Simulation summary

| crystal | space group | functional | remark | result | experiment |
|---|---|---|---|---|---|
| V(CO3)2 | C2/c | r²SCAN+U | - | average volume per atom 12 Å3/atom | - |
| BaGaAl3 | I4mm | DFT (r2SCAN) | - | shear modulus μ 40.8 GPa; modulus of elasticity in tension 98.4 GPa; Poisson's ratio σ 0.20; ρ 4.16 g cm⁻³; bulk modulus under hydrostatic loading 55.4 GPa; universal anisotropy index A^U 0.04 | - |
| TlCdPuCl6 | P-31c | r²SCAN+rVV10 shifted to the HSE06 gap | - | real part of the refractive index at 589 nm with the electric field perpendicular to c 1.76; n_c(589 nm) 1.74 | - |
| Sc4Rh7P6 | Im-3m | DFT (r2SCAN) | - | Sc 3d partial density of states at the Fermi level per eV per Sc atom 0.35; Rh 4d partial density of states at the Fermi level per eV per Rh atom 0.50; P 3p partial density of states at the Fermi level per eV per P atom 0.23 | - |
| CuMo3S4 | P-1 | DFT (r2SCAN) | - | density of states at the Fermi level 0.61 per eV per atom | - |
| Cu3(SeO3)2Cl2 | P-1 | DFT (r2SCAN) | - | K_0 38 GPa | - |
| In3SeF7 | P3m1 | r²SCAN+rVV10 | - | K_0 18 GPa | - |
| TiTeSe | P2_1/m | hybrid DFT (HSE06) | - | calculated band gap E_g 0.0 eV | - |
| chalcopyrite AgAlS2 | I-42d | DFT (r2SCAN) | - | non-SOC r2SCAN band gap 2.51 eV | band gap 3.13 eV (chalcopyrite) |
| Sr2CoPdO6 | P-1 | r²SCAN+U | - | CBM effective mass 7.70 m₀ | - |
| Hg3TaSe2F6 | C2/m | r²SCAN+rVV10 | - | E_hull 17 meV per atom; cohesive energy 3.83 eV/atom; ρ 7.25 g cm⁻³; E_form (SOC) -2.049 eV/atom | - |
| Au5SnGe | P4/mmm | DFT (r2SCAN) | - | Au 5d partial density of states at the Fermi level per eV per Au atom 0.10; Sn 5s partial density of states at the Fermi level per eV per Sn atom 0.18; Sn 5p partial density of states at the Fermi level per eV per Sn atom 0.45; Ge 4s partial density of states at the Fermi level per eV per Ge atom 0.13; Ge 4p partial density of states at the Fermi level per eV per Ge atom 0.37 | - |
| RbCoC4O4 | C2/c | hybrid DFT (HSE06) | - | calculated E_g^dir 5.12 eV; calculated E_g^SOC 5.12 eV | - |
| RaYb2F8 | C2/m | hybrid DFT (HSE06) | - | calculated band gap E_g 6.4 eV | - |
| TiTa3 | Fm-3m | DFT (r2SCAN) | metallic, and in good metals electrons carry most of the heat | bulk-to-shear modulus ratio 3.80; longitudinal sound velocity 4.07 km/s; v_t 1.80 km/s; average elastic wave velocity v_m 2.03 km/s; characteristic Debye temperature Θ 231 K; minimum lattice thermal conductivity 0.62 W m-1 K-1 | - |
| SrCaBiCmO6 | P-1 | DFT (r2SCAN) | - | conduction-band effective mass at 17° to the b direction 0.51 m₀; electron mass 11° off the [10−1] direction 0.64 m₀; electron mass 20° off the [101] direction 0.70 m₀ | - |